DFT results

- tetragonal BeGa2Te4 [I-4]: PET-OMat-S+D3(BJ) (machine-learned potential) formation enthalpy -0.30 eV/atom